Simulation summary

r2SCAN+rVV10//rev-vdW-DF2 run on surface reaction N(CH3)3_ads → CH3N(CH2)CH3_ads + H_ads on single-crystal Mo(110) (remark: not checked against measurements) finished: reaction energy (each species adsorbed separately) = -0.84 eV
r2SCAN+rVV10 run on clean (0001) facet of Ru, reaction [C4H7O]* + Hf(NMe2)4 → NMe2* + [C4H7O]Hf(NMe2)3* (Hf(NMe2)4 = tetrakis(dimethylamido)hafnium) at a full inhibitor layer of butanal (bound by butanal → C4H7O* + ½ H2; 3.8 per nm²), 1.57 nm² cell (remark: not checked against measurements) finished: reaction energy (from the separated reactants to the adsorbed products) = -0.27 eV
RPBE//rev-vdW-DF2 run on surface reaction CH2CH_ads → C2H2_ads + H_ads on single-crystal Ir(211) (remark: not checked against measurements) finished: reaction energy (each species adsorbed separately) = -0.08 eV
ωB97M-V//r2SCAN+rVV10 run on a-SiO2 (4.1 OH/nm²), reaction Ru(acac)2(CO)2 → Ru(acac)2(CO)* + CO (Ru(acac)2(CO)2 = bis(acetylacetonato)dicarbonylruthenium) at a full inhibitor layer of (dimethylamino)trimethylsilane (bound by SiMe3(NMe2) + H* → SiC3H9* + C2H7N; 2.8 per nm²), less one molecule per cell,, 1.45 nm² cell (remark: not checked against measurements; one patch of a glass that a learned potential made; the slab has a lower form) finished: reaction energy (from the separated reactants to the adsorbed products) = 0.23 eV, reaction energy (from the separated reactants to the separated products) = 0.40 eV